Computed values

With hybrid DFT (HSE06), we obtain for Ba₃MnTa₄O₁₅ (P4/mbm, No. 127) a theoretical direct gap E_g^dir of 2.19 eV and a theoretical electronic band gap E_g with SOC included of 2.19 eV.
With r2SCAN+rVV10, we obtain for C₅H₁₁Cl₃GaN (P1̄, No. 2) an E(VB) − E(VB−1) of 0.00 eV.
With DFT (r2SCAN), we obtain for Pd₃Au₄Bi (I4/mmm, No. 139) a C11 of 159 GPa, a C12 of 124 GPa, a C13 of 130 GPa, a C33 of 153 GPa, a C44 of 29.2 GPa and a C66 of 22.7 GPa.
With r2SCAN+U, we obtain for CaMgCoF₆ (P3̄1c, No. 163) a K/μ of 2.33, a longitudinal sound velocity of 6.16 km/s, a speed of sound (transverse waves) of 3.22 km/s, a mean sound speed of 3.60 km/s, a Debye temperature θ_D of 458 K and a κ_min of 1.3 W/(m·K).
Calculations on Ag₂O (argentous oxide) (Cmcm, No. 63) with r2SCAN shifted to the HSE06 gap yield a refractive index n along [100] at λ = 589 nm of 3.54, a refractive index n_b at 589 nm of 3.36 and a n_c(589 nm) of 3.23. In experiments on Ag2O (Pn-3m), the refractive index is 2.7.
Calculations on MgCoSi₃ (Cmmm, No. 65) with DFT (r2SCAN) yield a mean interband ε″ (800–2500 nm) of 26.
With DFT (r2SCAN), we obtain for La₂Zn₂Al (Cmmm, No. 65) a spectral width of the hyperbolic regime of 0.00 eV and a mean interband ε″ (800–2500 nm) of 34.
Calculations on Ba₂Pt₄ZnIn₃ (P4̄m2, No. 115) with DFT (r2SCAN) yield a resistivity × MFP, worst axis of 31.2 ×10⁻¹⁶ Ω m².
Calculations on RaCuAmO₂(BO₃) (P4bm, No. 100) with r2SCAN+U yield a magnetic moment per atom of 0.00 Bohr magnetons per atom.
Calculations on UPtGa (P6̄2m, No. 189) with DFT (r2SCAN) yield a maximum spin moment within an atomic sphere of 2.24 μ_B.
Calculations on ZrPd₆Si₄ (P6̄m2, No. 187) with DFT (r2SCAN) yield a mean atoms-in-molecules (AIM) charge on Zr of 1.68 e, a mean atoms-in-molecules (AIM) charge on Pd of -0.64 e and a mean atoms-in-molecules (AIM) charge on Si of 0.53 e.
Calculations on C₂₄H₁₆Cd₂N₁₄O₆ (P1̄, No. 2) with r2SCAN+rVV10 yield a C24 of -0.7 GPa, a C25 of 0.1 GPa, a C26 of -9.1 GPa, a C34 of -2.9 GPa, a C35 of 1.0 GPa and a C36 of 1.7 GPa.
With DFT (r2SCAN), we obtain for PdAg₂Au₆ (C2/m, No. 12) a theoretical energy gap of 0.00 eV.
With DFT (r2SCAN), we obtain for tetragonal strontium tin oxide a first-order pressure coefficient of the electronic gap of 73.4 meV/GPa, a theoretical volume deformation potential of the band gap a_V of -11.9 eV, a theoretical direct band gap deformation potential ∂E_g,dir/∂ln V of -12.2 eV and an inverse volume compressibility of 162 GPa.
With DFT (r2SCAN), we obtain for Gd₂Ta₂O₇Cl₂ (C2/m, No. 12) a per-atom electron population of the occupied Gd(5d) states of 1.2, a centroid of the occupied Gd 5d PDOS (E_VBM = 0) of -2.38 eV, a per-atom electron population of the occupied Gd(4f) states of 7.1, a centroid of the occupied Gd 4f PDOS (E_VBM = 0) of -2.57 eV, a per-atom electron population of the occupied Ta(5d) states of 2.3 and a centroid of the occupied Ta 5d PDOS (E_VBM = 0) of -3.77 eV.
With DFT (r2SCAN), we obtain for Mn₂FeCoP₂ (Pmc2₁, No. 26) a resistivity × MFP, worst axis of 102 ×10⁻¹⁶ Ω m².